* HfO₂ (hafnium dioxide) (space group Pca2₁, No. 29), chromium interstitial migration, path: the lowest for long-range travel along one line, charge +3: PBEsol (remark: the supercell may bias an open shell's anisotropy; not checked against measurements) slope of migration energy vs. tensile biaxial strain in the (001) plane 83 meV/%, slope of the hopping barrier versus tensile strain for uniaxial loading along [100] 60 meV/%